We ran DFT-PBEsol on the Σ3 (22-1)/(001)[1-10] asymmetric tilt grain boundary in fcc Cu (0 K tensile test along the boundary normal without Poisson contraction, 42-site bicrystal, smallest width 2.5 Å, boundary separation 13 Å, cutoff energy 450 eV, strain referenced to the pristine bicrystal length, tensile positive) and found that its normal traction at 0% strain is -0.6 GPa, its normal traction at 3% strain is 3.8 GPa, its normal traction at 6% strain is 8.6 GPa, its normal traction at 9% strain is 13.0 GPa, its normal traction at 12% strain is 16.5 GPa and its normal traction at 15% strain is 19.5 GPa.